an interstitial O2 molecule in amorphous In-Zn oxide (In:Zn = 1:1), Fermi level at the conduction band minimum, against O2 gas by HISS (remark: a learned potential made the glass; not checked against measurements, and a related check on crystals missed; without dispersion) → standard deviation of the energy of formation at charge 0 across sites neighbouring voids 0.43 eV
decomposition of surface-bound CH3CH2OH to surface-bound CH3CH2O and H on Mo(110) with 4.5 coadsorbed N(CH3)2 per nm², in-plane cell area 1.12 nm² by r2SCAN+rVV10//rev-vdW-DF2 (remark: the same calculation in rev-vdW-DF2 missed its lab check on clean surfaces' barriers; the layer rearranges into a higher form than its reference, and a lower one may exist) → activation energy from the adsorbed reactant 0.22 eV, reverse activation barrier from the separately adsorbed products 2.06 eV
adsorbate-free Ru(0001), band of the Si-C stretch of CH3 bonded to Si (one mode per cell) at the reacting site after the step SiHMe3 → SiMe3* + H*, in-plane cell area of 1.0 nm² by rev-vdW-DF2 (remark: the product may have lower forms) → mean bond length ⟨r⟩ of the stretching bonds 1.898 Å
bare Ta(110) substrate, ordered monolayer of the amine C4H11N (R-NH2 → RNH2*, R = butyl), coverage 5.21 molecules nm⁻², 2 per surface cell by rev-vdW-DF2 (remark: not checked against measurements) → grafting energy per molecule from the vapour onto the ungrafted surface (favourable when negative) -1.17 eV, area-normalised energy of reaction between the uncoated substrate and the vapour (negative when exothermic) -6.1 eV/nm², substrate workfunction (WF) before SAM deposition 5.00 eV
loss of PF3 from Ru(PF3)5 to give Ru(PF3)4 in the gas phase by ωB97M-V//ωB97X-D3(BJ) (remark: not checked against measurements) → energy required to break the bond at T = 0 K 1.84 eV
aluminium nitride, Y_Al-N_i associate, charge +1, spin 1, about C1 symmetry, nucleus: Y with 6 N at 2.14 to 2.64 Å, part of the defect, 2.31 Å from the atom with the most spin by DD-PBE0 on HSE06 geometries (remark: the isotropic part lacks core polarization) → A_iso(⁸⁹Y) 6.63 MHz, ⁸⁹Y dipolar hyperfine coupling constant T (A∥ = A_iso + 2T) -2.20 MHz
NbAl3 (I4/mmm), Bi on Nb's site by optB86b-vdW on r2SCAN geometries (remark: not checked against measurements) → dissolution energy of Bi with elemental bulk Bi and Nb as reference states 5.54 eV
fluorinated rutile SnO2(110) (9.3 F/nm²), reaction Sn* + 4 F* + 4 Si(CH3)3(OCH3)(g) → Sn vacancy + Sn(OCH3)4(g) + 4 SiF(CH3)3(g) at a top Sn atom (originally bonded to 5 O and 1 F), surface area of 1.29 nm² per cell by ωB97M-V//r2SCAN+rVV10 (remark: r2SCAN+rVV10 missed its lab check on which materials etch; sensitive to the slab's thickness) → overall energy of reaction per atom etched 5.10 eV
molybdenum hemicarbide (Pbcn, #60), Sb_C by optB86b-vdW on r2SCAN geometries (remark: not checked against measurements) → dissolution energy of Sb with bulk Sb and diamond as reference states 7.09 eV
hafnium(IV) oxide (Pca2_1, #29), polar o-phase (b < c < a setting), uniaxial tensile stress along [001], lateral stresses relaxed by r2SCAN meta-GGA → ε_trans along [100] at ε_axial = +1% -0.2 %, ε_trans along [100] at ε_axial = +2.5% -0.5 %, ε_trans along [100] at ε_axial = +5% -0.8 %, ε_trans along [100] at ε_axial = +7.5% -1.0 %, ε_trans along [100] at ε_axial = +8.8% -1.1 %, ε_trans along [100] at ε_axial = +9.1% -1.1 %
reaction of [Ge(C2H4NO2)2(OH)2] with H2O in water to give [Ge(C2H4NO2)2(OH)3]⁻ and H⁺, ligand, in any protonation state: glycinate by r2SCAN-D4/SMD//B3LYP-D4 with no outer waters and a literature proton hydration energy (remark: the same calculation in ωB97M-V/SMD missed its lab check; the method's mean absolute error on like measurements is 4.0 log units) → acidity constant pK_a at 25 °C 12.8
hydroxylated h-La2O3(0001) slab carrying 10.0 OH groups per nm², band of the Hf-O stretch of O bonded to Hf and three La (mixed with the La-O stretch of O bonded to Hf and three La; one mode per cell) at the reacting site before the step O-HfCl3* + H2O → O-HfCl2(OH)* + HCl (earlier: HfCl4 binds at O-H and loses Cl as HCl), in-plane cell area of 1.2 nm² by rev-vdW-DF2 (remark: one of several forms of this termination) → mean bond length ⟨r⟩ of the stretching bonds 1.964 Å
Si-N bond breaking by 2 HF (aqueous, Si3N4 cluster model Si(NH2)F2-NHSiH3), 3 extra explicit H2O, [preassociated etchant] = 1 M, associative mechanism by ωB97M-V/C-PCM//B3LYP-D4 (remark: this method missed its lab check; probably overstates the barrier, as another protonated group would leave first; rough, as its top isn't a saddle; ωB97M-V's Si-N barriers are far below those from measured etch rates) → overall free-energy barrier ΔG‡ (25 °C, largest climb from the reactants or any earlier minimum) 49.7 kJ mol⁻¹, log10 of the per-bond transition state theory rate in s⁻¹ at 25 °C with 1 M preformed etchant complex 4.1
SiH2Cl2* → SiHCl2* + H* on the Si-terminated NiSi2(111) surface with 5.2 CH2CHCH2/nm² preadsorbed, in-plane cell area 1.15 nm² by rev-vdW-DF2 (remark: not checked against measurements; the surface itself rearranges; the layer has a lower arrangement that the search missed; the search may have missed a lower arrangement of the layer) → reaction energy for separately adsorbed reactants and products -0.05 eV
amorphous In-Zn-O with In:Zn = 2:1, O atom (bonded to 1 In and 3 Zn at 1.89 to 2.14 Å), defect-free quenched configuration #6 by LAK on r2SCAN geometries (remark: such values missed their lab check; a learned potential made the glass) → ¹⁷O quadrupolar coupling constant C_Q 2.01 MHz
Si3≡Si• dangling bond near the HfO2/Si(001) interface, 0.7 Å into the Si from interface 2, the lower (001) face of Si against HfO2, total charge 0, reaction: Si-F + H2O → Si-OH + HF by HISS (remark: one path at one site in one model; an end point may not be fully relaxed; more than one step, with one saddle converged; the path dips below its end; not checked against measurements) → backward barrier 0.48 eV
orthorhombic Hf0.5Zr0.5O2(100) slab supported on non-crystalline Al2O3, interstitial O (charge -2; 3.4 Å into the amorphous Al2O3 from the interface; nearest its centre are O at 0.0 Å, Al at 1.8 Å and Al at 1.8 Å) in a stack by PBEsol on HSE06 geometries (remark: atoms' shifts narrowly missed their lab check; one small model of the interface; the alloy is an ordered stand-in; includes a wider rearrangement of the stack; a lower structure may be missing) → defect-induced initial-state Al 2p binding-energy shift for one atom 3.2 Å from the defect center (lower-valued of 2 site types at that distance) -0.43 eV, initial-state ΔBE(Al 2p) due to the defect (single atom, higher ΔBE of 2 site types 3.2 Å from defect center) -0.36 eV
ordered Hf0.5Zr0.5O2 (Cmmm, #65), Co_Hf by r2SCAN with HSE06 band edges (remark: such peaks were too low in GaN; this method missed its lab check on levels) → peak photon energy emitted if electron capture by the -1 charge state is radiative 2.41 eV
α-aluminum(III) oxide (R-3c, #167), Cl_O-Zr_Al associate, charge +1, spin 1/2, about C1 symmetry, nucleus: Zr with 5 O at 2.01 to 2.27 Å and 1 Cl at 2.39 Å, part of the defect and with the most spin by PBEsol on HSE06 geometries → Voronoi spin population of the atom 0.636 electrons
polar orthorhombic (Pca21) ZrO2 with Be on 3.12% of the cation sites and compensating vacancies on 1.56% of the O sites, (111) film at 0% biaxial strain, one quasi-random Zr31BeO63 cell, uniform polarization reversal with the polar and spacer layers swapping roles by DFT (PBEsol) (remark: the same calculation in r2SCAN+rVV10 missed its lab check; real films switch at far lower fields) → intrinsic coercive field from the maximum slope of the switching path, forward 7.2 MV/cm, intrinsic coercive field from max. dE/dP along the path, backward switching 8.5 MV/cm
N_O-H complex near the a-Al2O3/a-InGa3Zn2O8 interface, in the amorphous InGa3Zn2O8, 2.5 Å away from interface 1 by r2SCAN meta-GGA (remark: one site in one model; includes a wider rearrangement of the stack; an unsure charge correction; the passivant doesn't stay bonded at the defect; not checked against measurements) → Eb (positive if bound) vs. interstitial H 5.5 Å into amorphous InGa3Zn2O8, EF at the valence band maximum of amorphous InGa3Zn2O8 -0.16 eV, Eb(H) referenced to H interstitial 5.5 Å inside a-InGa3Zn2O8, bound > 0, EF = midgap of a-InGa3Zn2O8 -0.16 eV
bare TiN(100) facet, reaction WCl5 → WCl4* + Cl* (dissociative adsorption), A = 1.16 nm² per surface cell by r2SCAN+rVV10 (remark: its electronic state is in doubt) → zero-point energy correction to the activation energy from the adsorbed state -0.01 eV, ZPE correction to the transition state energy, referenced to the separated reactants 0.03 eV, change in zero-point energy on adsorption, before reaction 0.04 eV
HOCl oxidation of the Si–H bond of the Si model cluster SiH(SiH3)2–H in water, one-step oxidation, [etchant] = 1 M, 3 extra explicit H2O by DLPNO-CCSD(T)/CBS//B3LYP-D4 plus ωB97M-V/SMD solvation (remark: this method missed its lab check) → Gibbs energy of the transition state relative to the separated reactants (Si-O forms, H-O forms, Si-H breaks, O-Cl breaks and H transfer, 25 °C) 136.2 kJ/mol
monoclinic zirconium(IV) oxide, Sc_Zr-Sc_Zr associate, charge state 0 by r2SCAN meta-GGA (remark: such values missed their lab check) → initial-state O 1s core-level binding energy shift relative to the pristine crystal for an atom 0.6 Å from the defect center 2.07 eV, initial-state O 1s core-level binding energy shift relative to the pristine crystal for an atom 1.8 Å from the defect center 2.54 eV, initial-state O 1s core-level binding energy shift relative to the pristine crystal for an atom 2.4 Å from the defect center -0.17 eV, initial-state O 1s core-level binding energy shift relative to the pristine crystal for an atom 2.5 Å from the defect center -0.21 eV, initial-state O 1s core-level binding energy shift relative to the pristine crystal for an atom 2.8 Å from the defect center 0.10 eV, initial-state O 1s core-level binding energy shift relative to the pristine crystal for an atom 2.9 Å from the defect center -0.01 eV